NiCrTa (Amm2) | r2SCAN meta-GGA | mean Bader charge (Ta) 0.76 e | mean Bader charge (Cr) 0.04 e | mean Bader charge (Ni) -0.79 e
Zr₃As₄O₂₀ (P-1) | r2SCAN meta-GGA | mean Bader basin volume (Zr) 10.4 Å³ | mean Bader basin volume (As) 7.7 Å³ | mean Bader basin volume (O) 17.4 Å³